Calculated properties

formula; space group; method; remark; alloy formation enthalpy from the Cmcm parent compounds BaIrO₂ and BaIrS₂ [meV atom⁻¹]
Ba2Ir2SO3; Pm; HISS; doubtful: it includes the strain energy of another functional's geometry; 86.88